orthorhombic CaPtGa in Pnma, orthorhombic by DFT (r2SCAN) → lowest plasmon 12.12 eV, width of hyperbolic range 0.00 eV
orthorhombic MnCo2Sn3 in Cmmm, orthorhombic by r²SCAN+SOC → orbital moments (spins along [1 −0.24 0], Mn) 0.026 μB, orbital moments (spins along [1 −0.24 0], Co) 0.071 μB, orbital moments (spins along c, Mn) 0.021 μB
monoclinic Fe2IrCl8 in Cm, monoclinic by r²SCAN+U+rVV10 → field gradient Vzz (Ir) 3.36 ×10²¹ V/m², field gradient's asymmetry (Ir) 0.30, quadrupole coupling size (Ir) 66.3 MHz, highest NQR line (Ir) 33.7 MHz
trigonal Rb3AgCu2Br8 in P-3m1, trigonal by hybrid DFT (HSE06) → sizes of the largest moments within atomic spheres (Cu) 0.56 μB
tetragonal Ca2CuFeO3S in P4/nmm, tetragonal by r²SCAN+SOC → magnetic anisotropy constant -0.25 MJ/m³, magnetic anisotropy energy -0.17 meV per magnetic atom
tetragonal Cs2Cu2CrS4 in P4_2/mcm, tetragonal by r²SCAN+SOC → magnetic anisotropy constant 0.11 MJ/m³, magnetic anisotropy energy 0.15 meV per magnetic atom
Tl2NiI2Cl2 in Fmmm by r²SCAN+U+rVV10 → field gradient Vzz (Tl) 4.39 ×10²¹ V/m², field gradient's asymmetry (Tl) 0.23, field gradient Vzz (Ni) 20.6 ×10²¹ V/m², field gradient's asymmetry (Ni) 0.33, quadrupole coupling size (Ni) 80.6 MHz, highest NQR line (Ni) 41.0 MHz
monoclinic Cu2In2TeS3 in C2, monoclinic by DFT (r2SCAN) → hole polaron mass 0.78 m_e
vertical Mo0.25W0.75Te2/SnS heterostructure of monolayers by r²SCAN+rVV10 → interface dipole -0.038 eV
tetragonal ScNi2Rh in P4/mmm, tetragonal by r²SCAN+SOC → magnetic anisotropy constant 0.40 MJ/m³, magnetic anisotropy energy 0.044 meV per magnetic atom, magnetic anisotropy field 4.0 T, magnetic hardness parameter 2.81, bound on the energy product 13 kJ/m³
stibnite antimony sulfide in Pnma, orthorhombic by r²SCAN+SOC → undoped Seebeck coefficient (a, 600 K) 273 μV/K, undoped Seebeck coefficient (b, 600 K) -841 μV/K, undoped Seebeck coefficient (c, 600 K) 49 μV/K
PbErCuS3 in Cmcm by hybrid DFT (HSE06) (remark: 4f levels left out) → calculated band gap with spin-orbit coupling 2.05 eV, calculated least direct gap with spin-orbit coupling 2.39 eV
CrPSe3 in P-1 by r²SCAN+rVV10 shifted to the HSE06 gap → onset of direct absorption at 10 per μm 1.56 eV
tetragonal VFe2Pd in P4/mmm, tetragonal by r²SCAN+SOC → orbital moments (spins along c, Fe) 0.055 μB, orbital moments (spins along a, Fe) 0.050 μB, orbital moments (spins along a, Pd) 0.012 μB
trigonal Zn5SeS4 in P3m1, trigonal, n-type conduction by r²SCAN+SOC → highest power factor over relaxation time (300 K) 1.7 ×10¹⁰ W/(m K² s), highest power factor over relaxation time (600 K) 4.2 ×10¹⁰ W/(m K² s), highest power factor over relaxation time (900 K) 7.7 ×10¹⁰ W/(m K² s)
monoclinic NbPd2Au2 in C2/m, monoclinic, gold-197 Mössbauer spectra by DFT (r2SCAN) → quadrupole splitting (Au) -0.70 mm/s, field gradient Vzz (Au) -6.02 ×10²¹ V/m², field gradient's asymmetry (Au) 0.80
monoclinic RbAgAu2S2 in C2/m, monoclinic, gold-197 Mössbauer spectra by r²SCAN+rVV10 → quadrupole splitting (Au) -5.14 mm/s, field gradient Vzz (Au) -48.3 ×10²¹ V/m², field gradient's asymmetry (Au) 0.14
MgGe0.375Si0.625As2 in I-42d, tetragonal, disordered solid solution by hybrid DFT (HSE06) → calculated gap bowing 0.01 eV
orthorhombic NaRe2O2Cl6 in Immm, orthorhombic by r²SCAN+rVV10 → daylight through a 10 nm film 77 %
rock-salt AgBr in Fm-3m, on the r2SCAN structure by G₀W₀@r²SCAN, plus r²SCAN's shift by spin-orbit coupling → calculated least direct gap 3.94 eV; vs experiment: AgBr (phase not stated): smallest direct gap = 4.44 eV (4.2 K, exciton peak plus binding energy, optical absorption)
Y2FeCoSi2 in P-4m2 by DFT (r2SCAN) → spin wave stiffness 3620 meV Å², exchange stiffness 4.5 pJ/m
orthorhombic stannous oxide in Pca2_1, orthorhombic by r²SCAN+SOC → undoped Seebeck coefficient (b, 900 K) -29 μV/K
hexagonal Mg5Au3In in P6_3/mcm, hexagonal, gold-197 Mössbauer spectra by DFT (r2SCAN) → quadrupole splitting (Au) 1.32 mm/s, field gradient Vzz (Au) 10.8 ×10²¹ V/m², field gradient's asymmetry (Au) 0.99
triclinic CsCr4VSe8 in P-1, triclinic by DFT (r2SCAN) → quadrupole coupling size (V) 8.00 MHz, highest NQR line (V) 1.69 MHz